{"compound": "Rb4RhAsCl12", "space_group": "No. 123", "method": "r2SCAN+rVV10", "volume [Å³ per atom]": 26}
{"compound": "Rb2BaThSe4", "space_group": "No. 10", "method": "r2SCAN+rVV10", "number of 4p electrons per rubidium atom in filled states": 6.0, "VBM-referenced center of mass of the occupied Rb 4p partial DOS [eV]": -10.36, "number of 5p electrons per barium atom in filled states": 6.0, "VBM-referenced center of mass of the occupied Ba 5p partial DOS [eV]": -11.82, "number of 6d electrons per thorium atom in filled states": 2.2, "number of 5f electrons per thorium atom in filled states": 0.6}
{"compound": "Zr5NbFe4", "space_group": "P4/mmm", "method": "r2SCAN", "volume [Å³ per atom]": 17}
{"compound": "Rb2Se5", "space_group": "No. 19", "method": "r2SCAN+rVV10", "44 component of the elastic stiffness tensor in Voigt notation [GPa]": 6.6, "55 component of the elastic stiffness tensor in Voigt notation [GPa]": 8.0, "66 component of the elastic stiffness tensor in Voigt notation [GPa]": 8.1}
{"compound": "K2PbNiO4", "space_group": "No. 5", "method": "r2SCAN+U", "electron density-of-states effective mass [m_0]": 0.28, "N_C (300 K) [cm^-3]": 3.8e+18, "E(next same-spin CB) − E(lowest CB) [eV]": 2.18, "energy offset to the CBM of the other spin channel [eV]": 0.09, "valence-band hole effective mass [m_0]": 2.1, "density-of-states mass m_d* for holes [m_0]": 2.8}
{"compound": "RbMg(CO3)F", "space_group": "P-62m", "method": "r2SCAN", "Pugh's ductility index (B/G)": 2.26, "compressional wave velocity [km/s]": 5.75, "transverse sound velocity [km/s]": 3.04, "average sound speed v_avg [km/s]": 3.39, "θ_Debye [K]": 428, "κ_min [W/mK]": 1.2}
{"compound": "beta-V2O5", "space_group": "P21/m", "method": "r2SCAN+rVV10", "Pugh's ductility index (B/G)": 1.37, "compressional wave velocity [km/s]": 5.77, "transverse sound velocity [km/s]": 3.51, "average sound speed v_avg [km/s]": 3.88, "θ_Debye [K]": 517, "κ_min [W/mK]": 1.4}
{"compound": "NbRuPd", "space_group": "Cmcm", "method": "r2SCAN", "bare intraband plasma frequency ħω_p [eV]": 4.42, "lowest bare plasma energy over all polarisations [eV]": 2.64, "lowest volume plasmon energy E_p [eV]": 11.02, "total solar absorptance of an opaque surface [%]": 39, "luminous transmittance T_lum for a 10 nm thin film [%]": 10, "hyperbolic bandwidth [eV]": 0.00}
{"compound": "La3Au4Ga2", "space_group": "No. 12", "method": "r2SCAN", "imaginary part of the interband dielectric function at 3 eV": 7.3, "imaginary part of the interband dielectric function at 5 eV": 8.4}
{"compound": "CaCo2Ga", "space_group": "No. 166", "method": "r2SCAN", "400–700 nm absorption cross section per volume of a sphere in water in the small-particle limit [μm²/μm³]": 22, "700–1350 nm absorption cross section per volume of a sphere in water in the small-particle limit [μm²/μm³]": 6.3}
{"compound": "In3NpF7", "space_group": "No. 8", "method": "r2SCAN+U", "on-site magnetic moment m_Np [Bohr magnetons]": 2.57}
{"compound": "FeVO4", "space_group": "C2/m", "method": "r2SCAN+U", "effective mass of electrons [m_0]": 4.20}
{"compound": "BaMgSbH", "space_group": "No. 156", "method": "r2SCAN+rVV10", "E(VB) − E(VB−1) [eV]": 0.20}
{"compound": "K2ErIO6", "space_group": "No. 166", "method": "r2SCAN shifted to the HSE06 gap", "remark": "4f levels left out", "direct absorption onset at α = 1 μm⁻¹ [eV]": 4.78, "calculated absorption edge offset above E_g [eV]": 0.73, "direct absorption onset at α = 10 μm⁻¹ [eV]": 5.30, "α at 589 nm (direct transitions only) [per μm]": 0.00, "limiting efficiency of a 0.5-micrometre-thick solar cell based on the direct absorption spectrum [%]": 0.0}
{"compound": "Bi2ZnCrO6", "space_group": "Cm", "method": "HSE06", "size of the largest magnetic moment inside any chromium atomic sphere [Bohr magnetons]": 1.60}
{"compound": "CdZn4Se4S", "space_group": "No. 44", "method": "r2SCAN", "E(VB) − E(VB−1) [eV]": 0.00}